First-principles data

Within r²SCAN on r²SCAN+rVV10 geometries, a surface Ni atom (bonded to 6 Si, and to W of the adsorbate; 1.3 Å below the adsorbate-free surface's top heavy atom) beside intact adsorbed WCl5 on clean NiSi(010) (Pnma setting, b the shortest axis) (coverage 0.89 per nm²) (remark: the thin slab distorts; the surface is metastable, as it has a lower form; at best metastable, as a reacted form is lower) is found to have a Ni Bader charge (ground state) of -0.44 e and a q_Bader(Ni) with the core hole (hole charge included) of -0.04 e.